crystal & case & method & remark & result \\
\hline
slab model of the monoclinic Hf$_{0.5}$Zr$_{0.5}$O$_{2}$ (001) surface (P21/c, free-standing, 6 cation layers) & Hf and Zr in alternate planes, 2×1 cell, bare, doped with 1 La for Hf and 1 interstitial H per 53 Å² cell, dopants in the outermost cation layer at the face with the lower vacuum level before doping & PBEsol on r2SCAN+rVV10 geometries & not checked against measurements & doping reaction energy (reactants: H$_{2}$O and hexagonal La$_{2}$O$_{3}$, by-product: monoclinic HfO$_{2}$) -2.206 eV per La; dopant-induced change in the vacuum energy difference across the slab (surface with higher E$_{vac}$ before doping minus the opposite surface) 0.53 eV \\
slab model of the monoclinic ZrO$_{2}$ (001) surface (P21/c, free-standing, 6 cation layers) & 1 La_Zr and 1 H_i in a bare 2×1 cell of 54 Å², dopants in the first cation layer & one-shot HSE06 on r2SCAN+rVV10 orbitals and geometries & not checked against measurements & doping reaction energy (reactants: H$_{2}$O and hexagonal La$_{2}$O$_{3}$, by-product: monoclinic ZrO$_{2}$) -1.801 eV per La \\